DFT results

a t-ZrO₂ (112) slab in vacuum (P42/nmc, 8 cation layers) (indexed on a 3.6 × 3.6 × 5.2 Å cell, with 2 H2O taken up on each face per 37 Å² cell) was studied in r²SCAN+rVV10 (remark: not checked against measurements; it may have no barrier to the lower form; sensitive to the arrangement of H; only metastable; the k-mesh can miss a band edge), where its electron affinity from the bulk CBM, averaged over both surfaces equals 2.40 eV.